Computed values

| Crystal | Space group | Case | Theory | Remark | Result |
|---|---|---|---|---|---|
| near-interfacial V_O in model 2 of an amorphous SiO2/InGaZnO4 bilayer, both layers amorphous | - | 1.3 Å into the amorphous InGaZnO4 from interface 2, total charge +2, reaction: H in the O vacancy + H on a nearby anion → the vacancy + H2 | DFT-HSE06 | one path at one site in one model; not checked against measurements | reverse barrier 0.18 eV |
| gaseous C2F3Cl⁺ | - | doublet, cation of: chlorotrifluoroethylene | ωB97X-D3(BJ) | - | highest Hirshfeld spin population on one F atom 0.09; lowest Hirshfeld spin population on one C atom 0.28; highest Hirshfeld spin population on one C atom 0.29; Hirshfeld spin population on the Cl atom 0.18 |
| ScNi2Si2 | #139 | - | DFT-PBEsol | not checked against measurements | ballistic conductance per area (across the (001) plane) 0.994 ×10¹⁵ S/m²; ballistic conductance per area (across the (100) plane) 0.745 ×10¹⁵ S/m²; ballistic conductance per area (across the (110) plane) 0.704 ×10¹⁵ S/m²; ballistic conductance per area (across the (101) plane) 0.793 ×10¹⁵ S/m²; ballistic conductance per area (across the (111) plane) 0.734 ×10¹⁵ S/m²; ballistic conductance per area (mean over all planes) 0.836 ×10¹⁵ S/m² |
| MgPd5P | P4/mmm | r2SCAN structure | r²SCAN + Boltzmann transport with a constant mean free path | not checked against measurements | transverse orbital magnetoresistance Δρ/ρ (averaged over three axes, with field times mean free path at 100 T nm) 1.5 %; transverse orbital magnetoresistance Δρ/ρ (averaged over three axes, with field times mean free path at 1000 T nm) 36 %; longitudinal orbital magnetoresistance Δρ/ρ (averaged over three axes, with field times mean free path at 100 T nm) 0.48 %; longitudinal orbital magnetoresistance Δρ/ρ (averaged over three axes, with field times mean free path at 1000 T nm) 9.7 % |
| vapor-phase conversion of HfCl4 to Hf(N(CH3)2)Cl3 by ligand exchange with SiH3N(CH3)2 (byproduct SiH3Cl) | - | - | transition-state theory with Eckart tunneling on CCSD(T)//ωB97X-D3(BJ) | not checked against measurements; its basis overbinds saddles with such heavy atoms, so the barrier is probably too low | log10 of the rate constant in cm³ molecule⁻¹ s⁻¹ (100 °C, high-pressure limit) -18.9; log10 of the rate constant in cm³ molecule⁻¹ s⁻¹ (200 °C, high-pressure limit) -18.1; log10 of the rate constant in cm³ molecule⁻¹ s⁻¹ (300 °C, high-pressure limit) -17.6; log10 of the rate constant in cm³ molecule⁻¹ s⁻¹ (400 °C, high-pressure limit) -17.2 |
| gaseous HfBr4 | - | name: hafnium tetrabromide | r²SCAN-D4//ωB97X-D3(BJ) | not checked against measurements | vertical ionization energy 10.14 eV; adiabatic ionization energy 10.29 eV; vertical electron affinity 0.77 eV; adiabatic electron affinity 1.28 eV; anion vertical detachment energy 2.18 eV |
| a stack of MoSe2, MoSe2 and WSe2 (bottom to top) in AbA BcB CaC stacking | - | sites lettered from the bottom, anions in capitals, strained to a common lattice | HSE06 on r²SCAN+rVV10 geometries | not checked against measurements | valence band maximum relative to the vacuum above (at Γ) -5.443 eV; share of the valence band maximum on layer 1 from the bottom 9 %; share of the valence band maximum on layer 2 from the bottom 49 %; share of the valence band maximum on layer 3 from the bottom 42 %; conduction band minimum relative to the vacuum above (at K) -3.871 eV; share of the conduction band minimum on layer 1 from the bottom 100 % |
| C | Fd-3m | interstitial W, neutral | PBEsol (partly with r²SCAN force constants) + T-matrix | not checked against measurements; from a small supercell, whose images affect the defect strongly | resonant phonon-scattering frequency 5.1 THz |
| the gas-phase dissociation Hf(iPr)Cl3⁻ → Hf(iPr)Cl2⁻ + Cl | - | - | ωB97M-V//ωB97X-D3(BJ) | not checked against measurements | dissociation energy at 0 K 5.24 eV |
| the reaction CNH2* → CNH* + H* on Cu(111) | - | - | optB88-vdW//rev-vdW-DF2 | not checked against measurements | reaction energy (each species adsorbed separately) 0.09 eV |
| gas-phase reaction SiMe3(nBu) → SiMe3 + nBu | - | - | PBE0-D3(BJ) | - | Si-C distance to the leaving ligand in the reactant 1.882 Å; total Wiberg-Mayer bond order to the leaving ligand 0.87; relaxed force constant of the bond that breaks 276 N/m; Bader charge on the leaving ligand in the reactant -0.70 e; electronic dissociation energy to unrelaxed fragments 406 kJ/mol |
| amorphous In-Ga oxide (In:Ga = 2:1) | - | O atom (bonded to 3 In and 1 Ga at 1.94 to 2.42 Å), defect-free, quenched sample 2 | HSE06 on r²SCAN geometries | such values missed their lab check; a learned potential made the glass | quadrupole coupling C_Q of ¹⁷O -1.35 MHz |
| one Co atom on free-standing pristine monolayer 1H-WSe2 | - | - | rev-vdW-DF2 on r²SCAN+rVV10 geometries | not checked against measurements | barrier to pass through the sheet from where it lands 0.83 eV |
| a-InGaZnO4 model prepared by cooling at 3 K/ps | - | Zn atom (bonded to 4 O at 1.93 to 2.03 Å), defect-free, melt-quenched sample 2 | DFT-r2SCAN | such values missed their lab check; a learned potential made the glass | quadrupole coupling C_Q of ⁶⁷Zn 14.3 MHz; field-gradient asymmetry η 0.63 |
| tetragonal (P42/nmc) HfO2 doped with Si on 6.25% of the cation sites, plus uncompensated vacancies on 1.56% of the O sites | - | fully relaxed, single Hf30Si2O63 SQS | r²SCAN+rVV10 | not checked against measurements; the tetragonal cell is distorted, and is tetragonal only on average | mean optical permittivity 4.80 |
| β-silicon nitride | - | substitutional carbon impurity at the silicon site neighboring an interstitial hydrogen atom, spin magnetic moments of 1 and 0 μB in charge states 0 and -1, respectively, metastable in charge state -1 | HSE06 + one-dimensional multiphonon theory | one charge is never the lowest (negative U); it has rearranged away from the named sites; from an extrapolated curve; other routes probably dominate; depends on where the coupling is taken; such values missed their lab check badly, and real capture can be far faster | direct multiphonon capture cross-section at 300 K (hole capture at charge -1) 2.6e-22 cm²; direct multiphonon capture cross-section at 150 K (hole capture at charge -1) 2.4e-22 cm²; direct multiphonon capture cross-section at 450 K (hole capture at charge -1) 6.8e-22 cm²; direct multiphonon capture coefficient at 300 K (hole capture at charge -1) 3e-15 cm³/s; activation energy of the capture cross-section near 300 K (hole capture at charge -1) 0.04 eV |
| Si(001) 2×1 surface without co-adsorbates | - | reaction SiHCl* → Si* + HCl(g) (elimination from an adsorbed fragment; the group's Cl leaves with one of its own H atoms) bridging the two atoms of one dimer (Si and Si), 2.36 nm² slab cell | RPBE//r²SCAN+rVV10 | not checked against measurements; the path was followed in a higher electronic state; the products lie above the transition state; the saddle covers only part of the step | overall barrier (largest rise from any state to a later one, desorption included) 2.09 eV |
| m-HfO2 (-111) slab in vacuum (P21/c, 6 cation layers) | - | adsorbate-free, 2 Lu substituted for Hf and 1 O removed per 44 Å² cell, Lu at the film center | r²SCAN+rVV10 | not checked against measurements | solution energy (taking up bixbyite Lu2O3 and giving off monoclinic HfO2) 0.800 eV per Lu; magnitude of the change on doping in the vacuum-level step 0.12 eV |
| bare Ru(0001) | - | (2,4-dimethylpentadienyl)(ethylcyclopentadienyl)ruthenium adsorbed on a full inhibitor layer of pyridine (bound by pyridine → pyridine*; 2.5 per nm²), less one molecule per cell,, 1.57 nm² cell, gas at 10 Pa | transition-state theory on r²SCAN+rVV10 | not checked against measurements; with estimated vibrations | log10 of the equilibrium fractional coverage by the intact molecule, ignoring reactions (250 °C) -0.4 |
| Mo3 cluster adsorbed on the bare TiN(111) surface with Ti termination | - | minimum-energy surface-parallel geometry | DFT-PBEsol | includes a change of the slab's own moment; the slab's magnetism may be an artefact | shortest Mo-Mo distance within the cluster 2.25 Å; shortest distance to a surface Ti atom 2.36 Å; net Bader charge on the cluster -1.57 e; net Hirshfeld spin moment on the cluster 0.0 μB; adhesion energy against the free cluster frozen in this shape (positive if bound) 11.43 eV |
| GaN (gallium(III) nitride) | - | nitrogen vacancy, charge 0, spin 1/2, about Cs symmetry, nucleus: Ga with 4 N at 1.94 to 1.95 Å, 5.57 Å from the atom with the most spin, mean of 4 alike | r²SCAN on HSE06 geometries | the isotropic part lacks core polarization; in a test radical the isotropic part was over 25% off the all-electron value | isotropic ⁶⁹Ga hyperfine coupling a 57.8 MHz; axial ⁶⁹Ga hyperfine coupling b (A∥ = a + 2b) 2.06 MHz |
| amorphous Ga2O3 (a-Ga2O3) | - | Ga atom (bonded to 5 O at 1.84 to 2.06 Å), defect-free, melt-quenched sample 1 | HSE06 on r²SCAN geometries | such values missed their lab check; a learned potential made the glass | quadrupole coupling C_Q of ⁷¹Ga 14.6 MHz |
| tetragonal perovskite barium titanium oxide | - | substitutional copper impurity at the titanium site | DD-RSH-CAM | the perfect host is probably unstable at 0 K; a further charge may be stable; this method missed its lab check | highest stable charge 0.00 e |
| surface reaction Si2H6* + Cl* → SiH3SiH2* + HCl* on the Si-terminated (111) surface of C54 TiSi2 | - | - | r²SCAN+rVV10//rev-vdW-DF2 | the same calculation in rev-vdW-DF2 missed its lab check; only an estimate, as no saddle converged | activation barrier from the separately adsorbed reactants 1.15 eV |
| OH-terminated amorphous SiO2 (4.1 OH nm⁻²) | - | reaction O-H* + MoOCl4 → O-MoOCl3* + HCl at a full inhibitor layer of trimethoxy(propyl)silane (bound by Si(nPr)(OMe)3 + H* → SiC5H13O2* + CH4O; 2.8 per nm²), 10 Pa gas pressure, 1.45 nm² cell | transition-state theory on HSE06-D3(BJ)//r²SCAN+rVV10 | not checked against measurements; one patch of a glass that a learned potential made; the slab has a lower form; with estimated vibrations | log10 of the net rate per site in s⁻¹, ignoring competing reactions (250 °C) -25.3; log10 of the net rate per site in s⁻¹, ignoring competing reactions (400 °C) -19.9; log10 of the net rate per site in s⁻¹, ignoring competing reactions (550 °C) -16.4 |
| rutile TiO2 with 2 Al_Ti and 1 V_O per 8-f.u. cell | - | most energetically favorable configuration examined, (101) film epitaxially constrained to the RuO2 lattice, symmetry P1 | DFT (LDA) | not checked against measurements | calculated band gap 2.16 eV |
| first saddle point along the Hf–O bond-breaking path for Hf(OH)3-OHf(OH)3 (HfO2 cluster model) + HF + H3O⁺ in water | - | 3 further explicit waters, etchant at 1 mol/L, its parts already together, a path on which the metal first binds the new group; at this point: Hf-F forms | ωB97M-V/SMD//B3LYP-D4 | - | Hf-O Wiberg bond order (bond to the leaving group) 0.52; intrinsic atomic orbital charge on the central Hf 1.80 e; intrinsic atomic orbital charge on the leaving O -0.80 e; Hf-F Wiberg bond order (forming bond) 0.11 |
| the gas-phase dissociative electron attachment e⁻ + ZnFI → ZnF⁻ + I | - | - | PBE0-D3(BJ)//ωB97X-D3(BJ) | not checked against measurements | thermochemical threshold energy at 0 K 1.35 eV |
| Ga(CH3)3/InP(110) (clean surface) | - | coverage 0.68 per nm², reacted: split into GaC2H6 (on P) and CH3 (on In), 1 Ga-C bond opened | RPBE-D3//r²SCAN+rVV10 | the same calculation in r2SCAN+rVV10 missed its lab check; other products may be lower | reactive adsorption energy from the gas (negative if exothermic) -1.09 eV |
| O interstitial in amorphous In-Zn-O (In:Zn = 5:1) | - | at a site where it rests at charge 0 as a peroxide ion, with O bonded to In at 2.24 Å, In at 2.26 Å, In at 2.48 Å, and O bonded to Zn at 1.99 Å, In at 2.16 Å, In at 2.47 Å | DD-PBE0 | a learned potential made the glass; not checked against measurements, and a related check on crystals missed; one site in one model | transition level below conduction band (0/-2) 0.84 eV; transition level above valence band (0/-2) 1.68 eV |
| the gas-phase dissociative electron attachment e⁻ + Ru(allyl)Cl(CO)2 → Ru(allyl)Cl(CO)⁻ + CO | - | - | B2GP-PLYP-D3(BJ)//ωB97X-D3(BJ) | not checked against measurements | thermochemical threshold energy at 0 K -0.38 eV |
| m-ZrO2 (100) slab in vacuum (P21/c, 6 cation layers) | - | adsorbate density 1 HF/28 Å² on each face | HSE06 on r²SCAN+rVV10 geometries | not checked against measurements; sensitive to the arrangement of H; the k-mesh can miss a band edge | electron affinity (from the bulk band edge, mean of both faces) 3.79 eV |